Calculated properties

Task: estimate the HSE06 result for NbNiTe<sub>5</sub> (Cmcm).
Answer: calculated energy band gap 0.00 eV

Q: What does HSE06 give for LiTcO<sub>4</sub>·3H<sub>2</sub>O (P6<sub>3</sub>mc)?
A: The calculated energy band gap is 5.05 eV.

Q: What does HSE06 give for CaBiO3 (P21/c)?
A: The calculated energy band gap is 1.58 eV.

Q: What does HSE06 give for WCr<sub>4</sub> (I4/m)?
A: The calculated energy band gap is 0.00 eV.

Task: estimate the HSE06 result for CdSbO2I (P21/m).
Answer: calculated energy band gap 2.33 eV

Q: What does HSE06 give for SrPbHgO<sub>2</sub>Cl<sub>2</sub> (Cm)?
A: The calculated energy band gap is 3.99 eV.

Task: estimate the HSE06 result for CdC<sub>7</sub>H<sub>2</sub>O<sub>6</sub>·3H<sub>2</sub>O (P1).
Answer: calculated energy band gap 4.36 eV

Q: What does r2SCAN+U give for CuTi(PO4)2 (P1)?
A: The calculated energy band gap is 0.98 eV.